Simulation summary

Cu₅RuWNb (space group Pmm2), at the lattice parameters of NbWRuCo₅ | r²SCAN | calculated energy band gap 0.0 eV
VZr$_{2}$HfN$_{4}$ (space group C2), in the ferromagnetic phase | PBEsol | E$_{f}$ -1.7 eV atom⁻¹